At the optB88-vdW//r2SCAN+rVV10 level, the reaction HfCp(NMe2)3 → Hf(C5H5)(NMe2)2* + NMe2* (HfCp(NMe2)3 = (cyclopentadienyl)tris(dimethylamido)hafnium) on Ru (0001), bare (1.01 nm² supercell) (remark: r2SCAN+rVV10 missed its lab check on barriers; crowded by its periodic images) shows a surface reaction barrier starting from the adsorbed state of 0.94 eV and a transition-state energy relative to the separated reactants of -1.71 eV.
According to CCSD(T)//ωB97X-D3(BJ), the gas-phase ion-pair formation e⁻ + SiCpF2 → SiF2⁻ + Cp⁺ + e⁻ (remark: not checked against measurements) has a thermodynamic energy threshold E_thr at 0 K of 9.16 eV.
According to DFT-PBEsol, calcium-doped ZrO2 in the polar Pca2_1 phase, Ca on 3.12% of cation sites with compensating V_O on 1.56% of O sites (Zr31CaO63 SQS (one configuration), (111) film, in-plane strain +1% biaxial, single domain, long axis labelled 1, polarization axis labelled 3 with its sense taken from the fluorite parent) (remark: not checked against measurements) has an elastic modulus C44 of 74 GPa, an elastic modulus C55 of 69 GPa and an elastic modulus C66 of 101 GPa.
According to DD-PBE0 on HSE06 geometries, Al incorporated on the Si sublattice paired with interstitial O (Al_Si–O_i) in 4H-CSi (4H polytype, charge 0, spin 1/2, on the quasi-cubic site of Si, about Cs symmetry, nucleus: C with 1 O at 1.37 Å, 2 Si at 1.82 Å and 1 Al at 2.36 Å, with the most spin) has an isotropic ¹³C hyperfine coupling constant of 69.5 MHz, a ¹³C anisotropic hyperfine parameter b (A∥ = a + 2b) of 65.0 MHz and a local spin population from Voronoi analysis of 0.640 electrons.
At the DD-RSH-CAM level, Hf incorporated on the Ga sublattice (HfGa) in GaP (remark: this method missed its lab check) shows a q_max (stable charge states) of 1 e and a minimum stable charge state of -1 e.
At the HSE06 ΔSCF on r2SCAN+rVV10 geometries level, a C atom (bonded to 3 H and C; one of 3 alike) of gaseous tert-butylhydrazine (tBuNHNH2) (free molecule) shows a C 1s core ionization energy (vacuum-level reference, calibrated using one measured peak) of 290.23 eV and a C 1s CLS relative to C coordinated to 4 H in an isolated CH4 molecule of -0.61 eV.
According to r2SCAN + T-matrix and Boltzmann transport, P on Al's site in wurtzite AlN [P63mc] (neutral, 1e20 defects/cm³) (remark: this method missed its lab check) has a κ_lat perpendicular to c at 300 K of 146 W/m·K and a phonon thermal conductivity parallel to the c-axis at T = 300 K of 128 W/m·K.
At the LAK + Landauer transport level, the Σ41 (540)[001] symmetric tilt grain boundary in fcc Ag (remark: the same calculation in r2SCAN missed its lab check; a lower structure may exist; may depend on the cell's size) shows an ASR (area-specific resistance) of 0.0715 fΩ m², a 1 − T̄ (T̄ = mean electron transmission probability) of 6.08 % and a conductance per area from the Landauer formula of 0.8499 ×10¹⁵ S/m².
According to r2SCAN+rVV10, the 5-cation-layer unsupported (110) slab of polar Pmn2_1 HfO2 (orientation referred to a 3.4 Å × 5.1 Å × 3.8 Å cell, in-plane strain εxx = εyy = -3%, uncovered faces) (remark: not checked against measurements) has a bulk-normalized polar displacement at the slab center (component along the bulk polarization) of 107 %, a magnitude of the cation off-centring relative to the anions, parallel to the surface, at the centre of the film of 0.240 Å and a magnitude of the cation off-centring relative to the anions, perpendicular to the surface, at the centre of the film of 0.000 Å.
According to r2SCAN+rVV10, niobium- and nitrogen-doped tetragonal HfO2 (space group P42/nmc) with Nb on 6.25% of the cation sites and N on 3.12% of the anion sites (fully relaxed, single Hf30Nb2O62N2 SQS) (remark: not checked against measurements; the cell is held, and may deform if free) has a mean optical dielectric constant of 4.93.
At the RPBE//r2SCAN+rVV10 level, the reaction PH3(g) → PH2* + H* (dissociative adsorption; PH2 goes to the Si atom and H to the Sn atom) at the two atoms of one dimer (bare Si and bare Sn) on clean Si(001)-(2×1) surface (2.36 nm² surface cell) (remark: r2SCAN+rVV10 missed its lab check on barriers) shows a barrier height referenced to the adsorbed state of 1.11 eV, a transition-state energy relative to the separated reactants of 0.31 eV and a barrier for the reverse reaction of 1.19 eV.
According to PBE0-D3(BJ)//ωB97X-D3(BJ), the gas-phase dissociative ionization e⁻ + Ta(NtBu)(NEtMe)2 → Ta(NEtMe)2⁺ (rearranged) + NtBu + 2 e⁻ (remark: not checked against measurements; a ground state's spin is unsure) has a thermodynamic energy threshold E_thr at 0 K of 11.18 eV.